We ran r²SCAN on La2Zn2InGa (space group P3m1, No. 156) and found that its ε″ (interband, 3 eV) is 9.5 and its ε″ (interband, 5 eV) is 8.1.
When Zr2CuSi2 (space group C2/m, No. 12) is calculated with r²SCAN, the ε″ (interband, 0.5 eV) is 37, the ε″ (interband, 0.75 eV) is 25, the ε″ (interband, 1 eV) is 24, the ε″ (interband, 1.25 eV) is 27, the ε″ (interband, 1.5 eV) is 25 and the ε″ (interband, 2 eV) is 19.
When ZrTa2Te6 (space group C2/m, No. 12) is calculated with r²SCAN+rVV10, the ε″ (interband, 0.5 eV) is 24, the ε″ (interband, 0.75 eV) is 21, the ε″ (interband, 1 eV) is 18, the ε″ (interband, 1.25 eV) is 11, the ε″ (interband, 1.5 eV) is 8.5 and the ε″ (interband, 2 eV) is 5.8.
We ran r²SCAN on HfTa3Cr8 (space group P3m1, No. 156) and found that its ε″ (interband, 0.5 eV) is 55, its ε″ (interband, 0.75 eV) is 57, its ε″ (interband, 1 eV) is 41, its ε″ (interband, 1.25 eV) is 34, its ε″ (interband, 1.5 eV) is 37 and its ε″ (interband, 2 eV) is 38.
When CoPd3 (space group R-3m, No. 166) is calculated with r²SCAN, the ε″ (interband, 3 eV) is 12 and the ε″ (interband, 5 eV) is 4.8.
When Ta3Al (space group Pm-3n, No. 223) is calculated with r²SCAN, the ε″ (interband, 3 eV) is 15 and the ε″ (interband, 5 eV) is 9.6.
When CaScMgIn (space group F-43m, No. 216) is calculated with r²SCAN, the ε″ (interband, 0.5 eV) is 67, the ε″ (interband, 0.75 eV) is 50, the ε″ (interband, 1 eV) is 19, the ε″ (interband, 1.25 eV) is 20, the ε″ (interband, 1.5 eV) is 27 and the ε″ (interband, 2 eV) is 13.
We ran r²SCAN on Y3Ni4In2 (space group C2/m, No. 12) and found that its ε″ (interband, 0.5 eV) is 96, its ε″ (interband, 0.75 eV) is 46, its ε″ (interband, 1 eV) is 28, its ε″ (interband, 1.25 eV) is 20, its ε″ (interband, 1.5 eV) is 19 and its ε″ (interband, 2 eV) is 17.
When ZrPt6Zn5 (space group Cmmm, No. 65) is calculated with r²SCAN, the ε″ (interband, 3 eV) is 16 and the ε″ (interband, 5 eV) is 8.5.
We ran r²SCAN on Ti2NiAl (space group I4/mmm, No. 139) and found that its ε″ (interband, 3 eV) is 17 and its ε″ (interband, 5 eV) is 9.4.
We ran r²SCAN on Zn2Sn (space group Imm2, No. 44) and found that its ε″ (interband, 0.5 eV) is 100, its ε″ (interband, 0.75 eV) is 93, its ε″ (interband, 1 eV) is 65, its ε″ (interband, 1.25 eV) is 67, its ε″ (interband, 1.5 eV) is 47 and its ε″ (interband, 2 eV) is 29.
We ran r²SCAN on VFe6Sn (space group P4/mmm, No. 123) and found that its ε″ (interband, 0.5 eV) is 54, its ε″ (interband, 0.75 eV) is 50, its ε″ (interband, 1 eV) is 45, its ε″ (interband, 1.25 eV) is 31, its ε″ (interband, 1.5 eV) is 27 and its ε″ (interband, 2 eV) is 22.
When Mg2ZrPt5 (space group I4/mmm, No. 139) is calculated with r²SCAN, the ε″ (interband, 0.5 eV) is 24, the ε″ (interband, 0.75 eV) is 25, the ε″ (interband, 1 eV) is 26, the ε″ (interband, 1.25 eV) is 22, the ε″ (interband, 1.5 eV) is 20 and the ε″ (interband, 2 eV) is 28.
When Y5AuAl4 (space group P4/mmm, No. 123) is calculated with r²SCAN, the ε″ (interband, 3 eV) is 14 and the ε″ (interband, 5 eV) is 4.6.
We ran r²SCAN on Sr2CaLaO4 (space group P2/m, No. 10) and found that its ε″ (interband, 3 eV) is 0.42 and its ε″ (interband, 5 eV) is 0.98.
When Ca2AuGe3 (space group Fmmm, No. 69) is calculated with r²SCAN, the ε″ (interband, 0.5 eV) is 18, the ε″ (interband, 0.75 eV) is 35, the ε″ (interband, 1 eV) is 21, the ε″ (interband, 1.25 eV) is 17, the ε″ (interband, 1.5 eV) is 13 and the ε″ (interband, 2 eV) is 15.